With DFT (LDA), we obtain for Ir5Co (P4/mmm) a net magnetic moment of 0.22 μB/atom.
With DFT-r2SCAN, we obtain for Li2TeF6 (P-31m) a hole mass (harmonic mean over directions) of 1.415 m_e.